Computed values

According to rev-vdW-DF2, Sn(C₁₄H₂₂N₂)(cr) (molecular crystal, space group Cmcm, 2 formula units per primitive cell) has a mean Sn–N bond distance of 2.120 Å, a smallest intermolecular H–H separation of 2.13 Å, a min. intermol. C-H dist. of 2.90 Å, a smallest intermolecular C–C separation of 3.90 Å and a min. intermol. Sn-C dist. of 3.50 Å.